{"compound": "LaPt2Si", "space_group": "R-3m", "system": "-1% uniaxial strain along [11-20]", "method": "PBE", "average DOS within approximately ±0.2 eV of the Fermi level [states/eV per atom]": 0.456, "avg. Fermi velocity vF [10⁵ m/s]": 6.095, "elastic strain energy [meV/atom]": 0.802, "axial stress under uniaxial loading (tensile positive) [GPa]": -1.225}
{"compound": "NbZr3N4", "space_group": "Cmmm", "system": "+2.25% shear strain between [001] and [100]", "method": "RPBE", "average DOS within approximately ±0.2 eV of the Fermi level [states/eV per atom]": 0.395}